Compound & Theory & Remark & Result \\
\hline
Ir(001) on YF3(111) (β-YF3 structure) & r²SCAN+rVV10 with HSE06 band edges & - & φ_Bn 4.85 eV \\
WSi2(110) (I4/mmm) contact to MoSe2(0001) (P6_3/mmc) & r²SCAN+rVV10 with HSE06 band edges & this method failed a lab check: a barrier's change between two metals on one substrate & φ_Bn 0.43 eV; φ_Bp 0.97 eV \\
Ta3B4 on CdZnTe2(001) & r²SCAN with HSE06 band edges & this method failed its lab check & φ_Bn 0.93 eV; φ_Bp 0.55 eV \\
Sb(0001) on ThO2(111) (fluorite structure) & r²SCAN+rVV10 with HSE06 band edges & - & φ_Bn 3.38 eV \\